Simulation summary

Crystal; System; Functional; Remark; Result
CH3CH* dissociation to CH3C* + H* at the (321) surface of molybdenum; -; harmonic transition-state theory on optB88-vdW//rev-vdW-DF2; the same calculation in rev-vdW-DF2 missed its lab check on barriers; "log10(k_f/s⁻¹) at 200 °C 10.2; log10(k_f/s⁻¹) at 300 °C 10.6; log10(k_f/s⁻¹) at 400 °C 11.0; base-10 logarithm of the per-site reverse rate constant in s⁻¹ at 300 °C and unit coverages 3.1"
reaction Ru(Me-amd)2* + O* → Ru(CH3NC(CH2)NCH3)(Me-amd)* + OH* on Ru(10-11); Me-amd: N,N'-dimethylacetamidinate; harmonic transition-state theory on r2SCAN+rVV10//rev-vdW-DF2; "the same calculation in rev-vdW-DF2 missed its lab check on barriers; a lower path, on which other bonds change too, may exist"; "log10 of the forward rate constant in site⁻¹ s⁻¹ at 200 °C and unit coverages -0.5; log10 of the forward rate constant in site⁻¹ s⁻¹ at 300 °C and unit coverages 1.9; log10 of the forward rate constant in site⁻¹ s⁻¹ at 400 °C and unit coverages 3.7; base-10 logarithm of the per-site reverse rate constant in s⁻¹ at 300 °C and unit coverages 1.9"